Crystal & Space group & Case & Functional & Largest paramagnetic-state d-shell local moment at long times [μ_B] & max. d-shell μ_inst [μ_B] \\
\hline
Fe3Co3Pd & I4mm & - & PBEsol+DMFT & 2.517 & 2.755 \\
V3P & Pm-3n & neutral P monovacancy, simulation box of 32 atoms & PBEsol+DMFT & 0.196 & 1.858 \\